Simulation summary

Formula; Symmetry; Case; Functional; Density of states N(E) averaged over approximately EF ± 0.4 eV [states/eV per atom]
Y₄GeBiSe₂; #10; neutral native Se interstitial, 32-atom supercell; r²SCAN+rVV10; 0.259
Rh4Ni3Ag; P-4m2; -; GGA-PBEsol; 1.598
Hf₁₃Re₂Te₁₀; #12; pair arrangement: intermediate; HSE06; 0.347
Ge₇SiC₄; #156; -; HISS; 0.117